Si(100)-(2×1):Cl with Cl–Si–Si–Cl dimers, surface Si atom (bonded to 3 Si, and to I of the adsorbate; 1.9 Å below the adsorbate-free surface's top heavy atom) beside reacted HfI4 (split into ClHfI3 (with Cl from the slab, with no bond to the surface) and I (on Si)), 0.85 nm⁻² coverage by HSE06 ΔSCF on r²SCAN+rVV10 geometries (remark: its lab check passed, but had no case like this; other products may be lower) → Si 2p3/2 binding energy (referenced to the vacuum level of the adsorbate-free surface, calibrated to one measured line) 105.71 eV, Si 2p3/2 chemical shift referenced to the substrate's own Si 2p3/2 line 0.64 eV
amorphous SiO2 with 4.1 OH per nm², surface Si atom (bonded to 3 O, and to F of the adsorbate; 1.7 Å below the adsorbate-free surface's top heavy atom) beside reacted F2 (split into F (on Si) and FHO (with OH from the slab, with no bond to the surface)), coverage 0.69 per nm² by r²SCAN ΔSCF on r²SCAN+rVV10 geometries (remark: its lab check passed, but had no case like this; one small patch, and a learned potential made the glass; the surface is metastable, as it has a lower form; other products may be lower) → Si 2p3/2 binding energy (referenced to the vacuum level of the adsorbate-free surface, calibrated to one measured line) 109.14 eV, Si 2p3/2 chemical shift referenced to the substrate's own Si 2p3/2 line 0.28 eV, initial-state Si 2p3/2 chemical shift referenced to the substrate signal -0.03 eV, final-state relaxation term in BE(Si 2p3/2) − BE(substrate Si 2p3/2) 0.31 eV
clean (010)-oriented NiSi surface (Pnma convention, b shorter than a and c), surface Si atom (bonded to 4 Ni and Si, and to N of the adsorbate; level with the adsorbate-free surface's top heavy atom; one of 2 alike) beside intact adsorbed benzotriazole, 0.89 nm⁻² coverage by r²SCAN ΔSCF on r²SCAN+rVV10 geometries (remark: its lab check passed, but had no case like this; the thin slab distorts; the surface is metastable, as it has a lower form) → binding energy of the Si 2p3/2 photoemission line (zero at the Fermi level, calibrated using one measured line) 99.62 eV, Si 2p3/2 chemical shift referenced to the substrate's own Si 2p3/2 line 0.05 eV, initial-state Si 2p3/2 chemical shift referenced to the substrate signal -0.06 eV, final-state relaxation term in BE(Si 2p3/2) − BE(substrate Si 2p3/2) 0.11 eV
uncovered (111) face of CoSi2 with a terminal silicon–cobalt–silicon trilayer, Si atom (in C8H21N2Si; bonded to H and 2 N, and to Co of the surface) of reacted SiH2(NEt2)2 (split into C8H21N2Si (on Co and Si) and H (on Co)), 0.91 nm⁻² coverage by PBEsol ΔSCF on r²SCAN+rVV10 geometries (remark: its lab check passed, but had no case like this; other products may be lower) → binding energy of the Si 2p3/2 photoemission line (zero at the Fermi level, calibrated using one measured line) 100.91 eV, Si 2p3/2 chemical shift referenced to the substrate's own Si 2p3/2 line 1.34 eV